Simulation summary

We ran PBE0-D3(BJ)//ωB97X-D3(BJ) on the gas-phase dissociation SiCl2(NCMe) → SiCl2 + MeCN (NCMe: acetonitrile) (remark: not checked against measurements) and found that its bond dissociation energy at 0 K is 0.51 eV.